Calculated properties

When YAlO3 (#167) is calculated with DFT (r2SCAN), the static dielectric constant used in the polaron calculation is 42.9 and the average LO phonon energy is 65 meV.